First-principles data

O2* dissociation to 2 O* on Cp/Rh(111) at 1.9 Cp/nm², 1.57 nm² of surface per periodic cell by rev-vdW-DF2 (remark: this method missed its lab check on clean surfaces' barriers; any barrier to entering the layer is left out) -> E_TS − E(gas-phase reactant) -1.86 eV
loss of one Cl atom from adsorbed SiCl3CH3 to the Co/Si-terminated CoSi(100) surface, leaving SiCl2CH3* and Cl* by rev-vdW-DF2 (remark: this method missed its lab check; DFT didn't follow the whole path) -> E_TS − E(gas-phase reactant) -0.39 eV
reaction Ir(MeCp)(cod)* → Ir(cyclo[C(CH2)CHCHCHCH])(cod)* + H* on Ir(111) precovered with 0.6 (MeCp) per nm², 1.61 nm² cell, cod: 1,5-cyclooctadiene by rev-vdW-DF2 (remark: this method missed its lab check on clean surfaces' barriers; any barrier to entering the layer is left out) -> E_TS − E(gas-phase reactant) -0.43 eV
reaction TiBr4* → TiBr3* + Br* on Si-terminated C54-TiSi2(111) precovered with 8.8 Br per nm², 1.36 nm² of surface per periodic cell by RPBE//rev-vdW-DF2 (remark: the layer has a lower arrangement that the search missed; the barrier may be too high, as the path starts above the reactants' lowest state; the surface itself rearranges; the layer rearranges into a higher form than its reference, and a lower one may exist; the search may have missed a lower arrangement of the layer; may include a further rebuilding of the surface; the layer is metastable; DFT didn't follow the whole path) -> E_TS − E(gas-phase reactant) 4.11 eV
the reaction cyclo[CH2CH2CH2CH2CHCH]* → cyclo[CH2CH2CH2CHCHCH]* + H* on Al-terminated Al3Ti(110) by RPBE//rev-vdW-DF2 -> E_TS − E(gas-phase reactant) 1.55 eV
reaction Al(CH3)3* → Al(CH3)2* + CH3* on Al/Ni-terminated NiAl(110) precovered with 2.4 acac per nm², 1.64 nm² cell, acac: acetylacetonate by RPBE//rev-vdW-DF2 -> E_TS − E(gas-phase reactant) 1.47 eV
the reaction SiH3OC(CH3)(CHC(CH3)(O))* → SiH2OC(CH3)(CHC(CH3)(O))* + H* on Co(0001) by RPBE//rev-vdW-DF2 (remark: the path may rise further; it probably has a faster way to split; only an estimate, as no saddle converged; further bonds break past the saddle) -> E_TS − E(gas-phase reactant) 0.68 eV
O2* dissociation to 2 O* on Ru(0001) pre-covered with 11.8 O atoms/nm², 1.02 nm² of surface per periodic cell by rev-vdW-DF2 (remark: this method missed its lab check on clean surfaces' barriers; any barrier to entering the layer is left out) -> E_TS − E(gas-phase reactant) -0.91 eV
SiH2I2* → SiHI2* + H* on Mo(110) by r²SCAN+rVV10//rev-vdW-DF2 (remark: the same calculation in rev-vdW-DF2 missed its lab check; it probably has a faster way to split; only an estimate, as no saddle converged; a reactant or product has no intact minimum) -> E_TS − E(gas-phase reactant) -0.90 eV
reaction MoH2Cp2* → MoHCp2* + H* on Si-terminated tetragonal MoSi2(112) precovered with 15.7 Si per nm², 1.65 nm² of surface per periodic cell by optB88-vdW//rev-vdW-DF2 (remark: the same calculation in rev-vdW-DF2 missed its lab check on clean surfaces' barriers; the barrier may be far too high, as the path may not begin at the reactant's lowest pose; the search may have missed a lower arrangement of the layer; the layer is metastable) -> E_TS − E(gas-phase reactant) -0.71 eV
Al(CH3CH(CH2)CH3)2Cl → Al(CH3CH(CH2)CH3)Cl + CH3CH(CH2)CH3 (all species adsorbed, RhAl(110), Al/Rh termination) by RPBE//rev-vdW-DF2 -> E_TS − E(gas-phase reactant) 0.08 eV
the reaction Si3H8* → SiH3SiHSiH3* + H* on Si-terminated tetragonal WSi2(112) by RPBE//rev-vdW-DF2 -> E_TS − E(gas-phase reactant) 0.70 eV
reaction Cu(acac)2* → Cu(CH3C(O)CHC(CH2)O)(acac)* + H* on Al-terminated θ-CuAl2(001) precovered with 5.5 CH3 per nm², 1.83 nm² cell, acac: acetylacetonate by RPBE//rev-vdW-DF2 (remark: the surface itself rearranges; the layer rearranges into a higher form than its reference, and a lower one may exist) -> E_TS − E(gas-phase reactant) 1.36 eV, change in transition-state energy from the clean surface, with both energies relative to the gas 2.69 eV
loss of one I atom from adsorbed AlFI2 to the Al/Co-terminated CoAl(110) surface, leaving AlFI* and I* by rev-vdW-DF2 (remark: this method missed its lab check) -> E_TS − E(gas-phase reactant) -3.34 eV
reaction AlH2(acac)* → AlH(acac)* + H* on Al/Ir-terminated IrAl(110), acac: acetylacetonate by RPBE//rev-vdW-DF2 -> E_TS − E(gas-phase reactant) -2.62 eV
SiH3N(C(CH3)(NCH3))(CH3)* → Me-amd* + SiH3* on the Cu(111) surface, Me-amd: N,N'-dimethylacetamidinate by RPBE//rev-vdW-DF2 (remark: it probably has a faster way to split) -> E_TS − E(gas-phase reactant) 1.29 eV
the reaction TaCl3* → TaCl2* + Cl* on Si-terminated TaSi2(10-12) by optB88-vdW//rev-vdW-DF2 (remark: the same calculation in rev-vdW-DF2 missed its lab check; the saddle is mainly another motion than the bond's breaking) -> E_TS − E(gas-phase reactant) -3.75 eV
SiCl(CH3)3* → Si(CH3)3* + Cl* on Ni(111) by RPBE//rev-vdW-DF2 -> E_TS − E(gas-phase reactant) 1.41 eV
SiHCl3* → SiCl3* + H* on W(110) by RPBE//rev-vdW-DF2 (remark: it probably has a faster way to split; the saddle is mainly another motion than the bond's breaking; the top lies below the separated reactants or products) -> E_TS − E(gas-phase reactant) 0.43 eV
the reaction SiClF3* → SiClF2* + F* on Si-terminated CoSi2(111) by RPBE//rev-vdW-DF2 -> E_TS − E(gas-phase reactant) 1.49 eV
bond scission in SiH3N(CH3)2* to give N(CH3)2* and SiH3* on ZrSi2(021) with Si termination (axis convention c < a < b) by RPBE//rev-vdW-DF2 (remark: the path may rise further; only an estimate, as no saddle converged) -> E_TS − E(gas-phase reactant) 0.33 eV
reaction Mo((CH3)3CN)2(N(CH3)2)2* → Mo((CH3)3CN)(N(CH3)2)2* + (CH3)3CN* on Si-terminated Mo3Si(110) by RPBE//rev-vdW-DF2 (remark: the barrier may be far too high, as the path may not begin at the reactant's lowest pose) -> E_TS − E(gas-phase reactant) 1.87 eV
dissociation of adsorbed SiCl2F2 into SiCl2F* and F* on Si-terminated NbSi2(10-12) by RPBE//rev-vdW-DF2 -> E_TS − E(gas-phase reactant) 1.24 eV